Calculated properties

Dimethylbis(methylcyclopentadienyl)hafnium adsorbed on a full inhibitor layer of butanethiol (bound by BuSH → C4H9S* + ½ H2; 6.1 per nm²) on bare W(110) (1.48 nm² cell) was studied in transition-state theory on optB88-vdW//r2SCAN+rVV10 (remark: not checked against measurements; with estimated vibrations), where its log10 k_des (k_des in s⁻¹) for desorption of the intact molecule at 150 °C equals 11.6 and its log10 k_des (k_des in s⁻¹) for desorption of the intact molecule at 250 °C equals 12.9.
Tetraisopropoxohafnium adsorbed on Si(100) (2×1) reconstructed surface with every dimer atom capped by one H (2.36 nm² surface unit cell) was studied in transition-state theory on optB88-vdW//r2SCAN+rVV10 (remark: not checked against measurements), where its log10 k_des (k_des in s⁻¹) for desorption of the intact molecule at 150 °C equals 8.2, its log10 k_des (k_des in s⁻¹) for desorption of the intact molecule at 250 °C equals 10.3, its log10 k_des (k_des in s⁻¹) for desorption of the intact molecule at 350 °C equals 11.8 and its log10 k_des (k_des in s⁻¹) for desorption of the intact molecule at 450 °C equals 12.8.
Within transition-state theory on optB88-vdW//r2SCAN+rVV10, H2 adsorbed on amorphous TiO2 with 4.1 OH per nm², carrying the product of Ru(acac)2(CO)2 → Ru(acac)2(CO)* + CO (1.46 nm² surface unit cell) (remark: not checked against measurements; one patch of a glass that a learned potential made) is found to have a log10 k_des (k_des in s⁻¹) for desorption of the intact molecule at 450 °C of 13.1.
Within transition-state theory on optB88-vdW//r2SCAN+rVV10, (1-ethyl-1,4-cyclohexadiene)(ethylbenzene)ruthenium adsorbed on a full inhibitor layer of acetylacetone (enol) (bound by Hacac → C5H7O2* + ½ H2; 2.7 per nm²) on Cu(111) (clean surface) (1.48 nm² surface unit cell) (remark: not checked against measurements; with estimated vibrations) is found to have a log10 k_des (k_des in s⁻¹) for desorption of the intact molecule at 150 °C of 9.0, a log10 k_des (k_des in s⁻¹) for desorption of the intact molecule at 250 °C of 10.9 and a log10 k_des (k_des in s⁻¹) for desorption of the intact molecule at 350 °C of 12.2.
Bis(N,N'-diisopropylacetamidinato)cobalt adsorbed on a full inhibitor layer of (dimethylamino)trimethylsilane (bound by SiMe3(NMe2) + H* → SiC3H9* + C2H7N; 2.8 per nm²) on amorphous SiO2 with 4.1 OH per nm² (1.45 nm² cell) was studied in transition-state theory on HSE06-D3(BJ)//r2SCAN+rVV10 (remark: not checked against measurements; one patch of a glass that a learned potential made; the slab has a lower form; with estimated vibrations), where its log10 k_des (k_des in s⁻¹) for desorption of the intact molecule at 150 °C equals 11.0 and its log10 k_des (k_des in s⁻¹) for desorption of the intact molecule at 250 °C equals 12.7.
Mo(CO)6 adsorbed on a full inhibitor layer of butyltrihydroxysilane (bound by Si(nBu)(OH)3 → SiC4H11O3* + ½ H2; 5.2 per nm²) on bare Mo(110) (1.54 nm² cell) was studied in transition-state theory on optB88-vdW//r2SCAN+rVV10 (remark: not checked against measurements; the reference layer relaxed to a lower form; with estimated vibrations), where its log10 k_des (k_des in s⁻¹) for desorption of the intact molecule at 150 °C equals 11.3, its log10 k_des (k_des in s⁻¹) for desorption of the intact molecule at 250 °C equals 12.3 and its log10 k_des (k_des in s⁻¹) for desorption of the intact molecule at 350 °C equals 13.0.
Within transition-state theory on rev-vdW-DF2//r2SCAN+rVV10, (cyclopentadienyl)trimethoxohafnium adsorbed on a full inhibitor layer of aniline (bound by aniline + OH* → C6H6N* + H2O; 4.2 per nm²) on amorphous HfO₂ with 6.7×10¹⁴ OH/cm² (1.19 nm² surface unit cell) (remark: not checked against measurements; one patch of a glass that a learned potential made; with estimated vibrations) is found to have a log10 k_des (k_des in s⁻¹) for desorption of the intact molecule at 150 °C of 12.7.
H2 adsorbed on a full inhibitor layer of 3-hexyne (bound by hexyne + H* → C6H11*; 2.8 per nm²) on wurtzite CoO(0001) with 5.7 bridging OH per nm² (a model of cobalt's native oxide) (1.40 nm² cell) was studied in transition-state theory on optB88-vdW//r2SCAN+rVV10 (remark: r2SCAN+rVV10 missed its lab check on layers' densities and losses; this method nearly closes the oxide's gap), where its log10 k_des (k_des in s⁻¹) for desorption of the intact molecule at 150 °C equals 11.2, its log10 k_des (k_des in s⁻¹) for desorption of the intact molecule at 250 °C equals 11.2, its log10 k_des (k_des in s⁻¹) for desorption of the intact molecule at 350 °C equals 11.2 and its log10 k_des (k_des in s⁻¹) for desorption of the intact molecule at 450 °C equals 11.1.